When rhombohedral KInSe2 (potassium indium selenide) (space group No. 166) is calculated with r2SCAN (remark: without LO-TO splitting), the maximum zone-center phonon frequency (no LO-TO splitting) is 191 cm^-1. We ran PET-OMat-S (machine-learned potential) on hexagonal intermetallic GdCu2Al3 (space group No. 191) (remark: without LO-TO splitting) and found that its maximum zone-center phonon frequency (no LO-TO splitting) is 429 cm^-1. We ran r²SCAN+D3(BJ) on orthorhombic C13H9NSe (space group No. 19) (remark: without LO-TO splitting) and found that its maximum zone-center phonon frequency (no LO-TO splitting) is 3207 cm^-1. We ran PBEsol on tetragonal intermetallic MnIr3Al2 (space group No. 123) (remark: not the ground state; without LO-TO splitting) and found that its maximum zone-center phonon frequency (no LO-TO splitting) is 416 cm^-1.